According to r2SCAN+rVV10, the reaction Si-O + H2 → Si-H + H-O of one molecule with one Si-O bond in non-crystalline SiO<sub>2</sub> (at one 1.62 Å bond picked for a low transition state, with the attacked Si bonded to 4 O, and the leaving O to 2 Si at an angle of 132° to the bond, with the molecule beside it, before it reacts) (remark: a learned potential made the glass) has an attacked-Si Bader charge of 3.27 e, a Bader charge of the leaving oxygen of -1.63 e, an AIM charge on the attacking hydrogen atom from the reactant molecule of 0.01 e and a q<sub>Bader</sub>(transferred H) of -0.01 e.
At the r2SCAN+rVV10 level, the reaction Si-OH + HCl → Si-Cl + H2O of one molecule with one Si-OH bond in amorphous SiO<sub>2</sub> with one OH group per six Si atoms (Si<sub>36</sub>O<sub>75</sub>H<sub>6</sub> model) (at one 1.62 Å bond picked as typical, with the attacked Si bonded to 4 O, and the leaving O to 1 H and 1 Si at an angle of 122° to the bond, at the transition state) (remark: the glass is a bond-switching model; leaves out any barrier to the bond's final parting) shows an attacked-Si Bader charge of 3.23 e, a Bader charge of the leaving oxygen of -1.42 e, a q<sub>Bader</sub>(Cl of the molecule) of -0.74 e and a q<sub>Bader</sub>(transferred H) of 0.69 e.
According to r2SCAN+rVV10, the reaction Si-CH3 + H2O → Si-OH + CH4 of one molecule with one Si-CH3 bond in OSG network (SiCOH) of composition Si<sub>22</sub>C<sub>22</sub>O<sub>33</sub>H<sub>66</sub> with as many CH3 groups as silicon atoms (at one 1.84 Å bond picked for a low transition state, with the attacked Si bonded to 3 O and 1 C, and the leaving C to 3 H and 1 Si at angles of 111°, 111° and 112° to the bond, in the product) (remark: the glass is a bond-switching model) has an attacked-Si Bader charge of 3.25 e and a q<sub>Bader</sub>(O of the molecule) of -1.48 e.
At the r2SCAN+rVV10 level, the reaction Si-H + NH3 → Si-NH2 + H2 of one molecule with one Si-H bond in Si<sub>40</sub>C<sub>44</sub>H<sub>60</sub> model of a-SiC:H at 42 at% H (at one 1.49 Å bond picked as typical, with the attacked Si bonded to 2 H and 2 C, and the leaving H to 1 Si, at the transition state) (remark: the glass is a bond-switching model) shows an attacked-Si Bader charge of 2.78 e, a Bader charge of the leaving hydrogen of -0.52 e, a q<sub>Bader</sub>(N of the molecule) of -1.52 e and a q<sub>Bader</sub>(transferred H) of 0.41 e.
At the r2SCAN+rVV10 level, the reaction Si-O + HF → Si-F + H-O of one molecule with one Si-O bond in non-crystalline MgSiO<sub>3</sub> (at one 1.61 Å bond picked as typical, with the attacked Si bonded to 4 O, and the leaving O to 2 Si and 1 Mg at angles of 126° and 130° to the bond, before the molecule comes) (remark: a learned potential made the glass) shows an attacked-Si Bader charge of 3.24 e and a Bader charge of the leaving oxygen of -1.65 e.
According to r2SCAN+rVV10, the reaction Si-H + HF → Si-F + H2 of one molecule with one Si-H bond in amorphous Si<sub>52</sub>N<sub>56</sub>H<sub>16</sub> (a model of Si-rich SiN:H at 13 at.% H concentration) (at one 1.48 Å bond picked as typical, with the attacked Si bonded to 1 H and 3 N, and the leaving H to 1 Si, with the molecule beside it, before it reacts) (remark: the glass is a bond-switching model) has an attacked-Si Bader charge of 2.98 e, a Bader charge of the leaving hydrogen of -0.65 e, a q<sub>Bader</sub>(F of the molecule) of -0.80 e and a q<sub>Bader</sub>(transferred H) of 0.74 e.
According to r2SCAN+rVV10, the reaction Si-O + HCl → Si-Cl + H-O of one molecule with one Si-O bond in methyl-terminated OSG (SiCOH) with Me/Si ≈ 0.67 (Si<sub>27</sub>C<sub>18</sub>O<sub>45</sub>H<sub>54</sub> cell) (at one 1.65 Å bond picked for a low transition state, with the attacked Si bonded to 3 O and 1 C, and the leaving O to 2 Si at an angle of 127° to the bond, at the transition state) (remark: the glass is a bond-switching model) has an attacked-Si Bader charge of 3.04 e, a Bader charge of the leaving oxygen of -1.53 e, a q<sub>Bader</sub>(Cl of the molecule) of -0.74 e and a q<sub>Bader</sub>(transferred H) of 0.66 e.
According to r2SCAN+rVV10, the reaction Si-O + H2 → Si-H + H-O of one molecule with one Si-O bond in B/P co-doped amorphous silica (3 B and 2 P per 14 Si, Si<sub>28</sub>B<sub>6</sub>P<sub>4</sub>O<sub>75</sub> supercell) (at one 1.61 Å bond picked as typical, with the attacked Si bonded to 4 O, and the leaving O to 2 Si at an angle of 137° to the bond, before the molecule comes) (remark: the glass is a bond-switching model) has an attacked-Si Bader charge of 3.27 e and a Bader charge of the leaving oxygen of -1.63 e.